Calculated properties

Compound	Space group	Case	Functional	Remark	Result
wurtzite AlN	P63mc	S on N's site next to S on N's site, charge -1, spin 1/2, about Cs symmetry, nucleus: Al with 4 N at 1.89 to 1.91 Å, 2.64 Å from the atom with the most spin, mean of 2 alike	PBEsol on HSE06 geometries	-	²⁷Al CQ 1.27 MHz; net unpaired spin inside the atomic Voronoi polyhedron 0.097 electrons
sapphire (aluminum(III) oxide)	-	Si at the Al position adjacent to La at the Al position, charge 0, spin 1/2, about C1 symmetry, nucleus: Al with 6 O at 1.71 to 2.05 Å, 3.91 Å from the atom with the most spin	DD-PBE0 on HSE06 geometries	this charge is never the stable one	²⁷Al CQ -14.5 MHz; net unpaired spin inside the atomic Voronoi polyhedron 0.009 electrons
monoclinic hafnium(IV) oxide	-	Cu interstitial defect adjacent to Al at the Hf position, charge -1, spin 1/2, about C1 symmetry, nucleus: Al with 5 O at 1.84 to 2.00 Å and 1 Cu at 2.53 Å, part of the defect, 2.53 Å from the atom with the most spin	HSE	this charge is never the stable one	²⁷Al CQ 6.84 MHz; asymmetry parameter of the electric-field-gradient (EFG) tensor 0.29; net unpaired spin inside the atomic Voronoi polyhedron 0.000 electrons